Simulation summary

r2SCAN+rVV10 run on Y4Fe4B3C (I4mm) finished: net spin moment = 0.5 Bohr magnetons per atom
TASK run on lead iron iodide (PbFe2I6) (C2/m) finished: net spin moment = 0.9 Bohr magnetons per atom